* HBr adsorbed on the clean IrO$_2$(110) surface, coverage 0.83 per nm², reacted: split into Br (on Ir) and H (on O), 1 Br-H bond opened: r²SCAN+rVV10 (remark: the thin slab distorts) net atomic (Bader) charge on the original adsorbate atoms 0.24 e, adsorption-induced work function change 0.06 eV